CsGaAs in P-6m2, #187 was studied in r2SCAN, where its theoretical density equals 4.65 g/cm3, its energy relative to competing phases equals 231 meV atom⁻¹, its cohesion energy equals 2.46 eV per atom and its total DOS at the Fermi energy equals 0.50 per eV per atom.
YBe2Al2 in P4/nmm, #129 was studied in r2SCAN, where its theoretical density equals 3.37 g/cm3, its energy relative to competing phases equals 94 meV atom⁻¹, its cohesion energy equals 4.07 eV per atom and its total DOS at the Fermi energy equals 0.27 per eV per atom.